Calculated properties

When Ga2ScN3 (P6_3mc) is calculated with GGA-PBE, the hole effective mass mh* harmonically averaged over directions is 0.627 m_0, the arithmetic mean of the Voigt and Reuss shear moduli is 68.58 GPa, the VRH Young's modulus is 179.2 GPa, the second-order elastic constant C11 is 267.3 GPa and the second-order elastic constant C12 is 103.4 GPa. When Ga2AlSbAs2 (Imm2) is calculated with GW (G0W0 from PBEsol), the theoretical Eg (direct) is 1.184 eV.